At the HSE level, Ag1 As1 F6 S16 (space group C2/c, #15) shows a computed smallest direct gap of 3.66 eV.